Simulation summary

With CCSD(T)//ωB97X-D3(BJ), we obtain for the gas-phase protolysis SiHCl3 + PH3 → PH2SiCl3 + H2 (remark: the same calculation in ωB97M-V missed its lab check on activation energies) a singlet TS enthalpy relative to isolated reactants (T = 298 K) of 243.0 kJ mol⁻¹.

With hybrid DFT (HSE06), we obtain for Au replacing Ge (AuGe) in rutile germanium oxide [P42/mnm] (total magnetization (μB): 0 for q = +1, 1 for q = 0, metastable minimum for q = 0) (remark: the carrier changes its orbital on the way; such barriers missed their lab check, and real ones can be far lower) a Marcus barrier for conduction-band electron capture by the +1 charge state of 0.09 eV, a classical thermal barrier for hole capture from the 1D configuration-coordinate model, starting charge state 0 of 0.19 eV and a Marcus barrier height for hole trapping at the defect with charge 0 of 0.17 eV.

With PW6B95-D3(BJ)//ωB97X-D3(BJ), we obtain for the pre-reaction complex of the gas-phase ligand exchange TiH3I + SiH4 → TiH4 + SiH3I (in the singlet electronic state) (remark: not checked against measurements) a H_rel (298 K, separated reactants as zero) of -45.2 kJ mol⁻¹.

With hybrid DFT (HSE06), we obtain for a defect pair of Ge replacing Ga and Ti replacing Ga (GeGa–TiGa) in β-gallia [C2/m] (charge +1, spin 1/2, on the Ga site with 4 O at a mean 1.84 Å and the Ga site with 6 O at a mean 2.00 Å, about C1 symmetry, nucleus: Ga with 4 O at 1.83 to 1.87 Å, 3.45 Å from the atom with the most spin) (remark: rough, as it's sensitive to the k-mesh; the isotropic part lacks core polarization) a ⁶⁹Ga principal hyperfine coupling constant (smallest in magnitude) of 14.4 MHz, a middle principal value of A(⁶⁹Ga) by magnitude of 14.7 MHz and a largest-magnitude principal value of the ⁶⁹Ga hyperfine tensor of 16.8 MHz.